At the DFT-r2SCAN level, SrPd2In2 in P4/nmm shows an interband ε2 (0.5 eV) of 84, an interband ε2 (0.75 eV) of 56, an interband ε2 (1 eV) of 34, an interband ε2 (1.25 eV) of 24, an interband ε2 (1.5 eV) of 17 and an interband ε2 (2 eV) of 9.0.